DFT results

compound; space group; case; theory; remark; result
In2HfZrF10; Cm; -; LMBJ; doubtful; conduction-band effective mass 8.06 m₀
tetragonal Cu2FeNi; P4mm, #99; -; PET-OMat-S (machine-learned potential); without LO-TO splitting; highest phonon wavenumber at q = 0 (without LO–TO splitting) 277 cm⁻¹
monoclinic AlGaSSe2; Cc, #9; -; r2SCAN meta-GGA; -; ΔH_f -0.91 eV/atom
monoclinic NiPt2Ta3; P21/m, #11; cell parameters taken from Zr3Pt2Ni; TM; -; DOS within ~0.4 eV of E_F 0.858 states/eV per atom
tetragonal Al2N4SiZn; I-42m, #121; cell parameters taken from ZnAl2GeN4; HSE06 hybrid DFT; -; theoretical bandgap energy 4.55 eV
orthorhombic O4SeTe; Ima2, #46; ε_biax = -1.5% in the (100) plane; DFT (PBEsol); -; conduction-band effective mass 0.44 m₀
monoclinic ordered ZnS0.25Se0.25Te0.5; C2/m, #12; -; DFT (PBEsol); -; volume per atom 19.9 Å3/atom
tetragonal Cr2CuNi; P4/mmm, #123; -; HSE06 hybrid DFT; -; theoretical bandgap energy 0.00 eV
hexagonal BiEuZn; P63/mmc, #194; -; DFT (PBEsol); -; net magnetic moment μ 2.38 μB/atom
1T-PdSe2; P-3m1; -1% uniaxial strain along [1-100]; HSEsol; -; "DOS within ~0.2 eV of E_F 0.285 states/eV per atom; mean carrier speed at the Fermi energy 5.726 10⁵ m/s; strain energy E_s 0.657 meV/atom; uniaxial stress (tension positive) -1.123 GPa"
monoclinic C5H6O2; P21/c, #14; 1.5 GPa; HSE06+D3(BJ); -; theoretical lowest direct band-gap energy E_dir 3.990 eV
monoclinic ordered RuNi3Si1.5Ge0.5; Pm, #6; ε_biax = +1% in the (100) plane; DFT-LDA; -; DOS within ~0.4 eV of E_F 0.627 states/eV per atom
cubic Al3Au8Mg4Si; Pm-3m, #221; -; DFT (PBEsol); -; volume per atom 16.5 Å3/atom
hexagonal Au2BaSi; P63/mmc, #194; -; DFT (PBEsol); -; volume per atom 23.9 Å3/atom
tetragonal ordered Mo0.5W0.5O3; P4mm, #99; -; AM05; -; theoretical lowest direct band-gap energy E_dir 0.169 eV
MnPtNiSn; F-43m; at 4 GPa; DFT (PBEsol); -; "DOS within ~0.2 eV of E_F 0.588 states/eV per atom; mean carrier speed at the Fermi energy 5.014 10⁵ m/s; DOS spin polarization near E_F -26.44 %; largest single-site spin moment (m_max) 3.616 Bohr magnetons"